Simulation summary

formula	space group	theory	remark	total energy with respect to the P2/c-ordered phase [meV/atom]
S₄TaV	P1̄	r2SCAN meta-GGA	-	-1.309
GeSn₃Te₄	Pmmm	WC	doubtful: it includes the strain energy of another functional's geometry	2.202